| Compound | Theory | Remark | Energy barrier for adatom hops across the upper terrace [eV] | Activation energy for adatom hopping along the foot of the step [eV] | Downhill hopping barrier across the step, from the upper edge [eV] | ESB for a descending hop (descent transition state relative to terrace transition state) [eV] | Energy barrier for an adatom at the upper step edge to descend by exchange with a step-edge atom [eV] | E$_{ES}$ (exchange), descent saddle relative to terrace saddle [eV] |
|---|---|---|---|---|---|---|---|---|
| Cu adatom at a close-packed step on Cu(100) with Mg at alternate step-edge sites | r2SCAN+rVV10 | this method missed its lab check on barriers; the search for paths was incomplete; the adatom is metastable, as it's lower once it enters or rearranges the surface; the added element's arrangement is assumed | 0.639 | 0.587 | 0.742 | 0.239 | 0.184 | -0.319 |
| Rh/Rh(111), single adatom at an A-type step with alternating Rh and Zn edge atoms | r2SCAN+rVV10 | this method missed its lab check on barriers; the slab's magnetism may be an artefact; the added element's arrangement is assumed | 0.147 | 0.805 | 0.899 | 0.766 | 0.180 | 0.047 |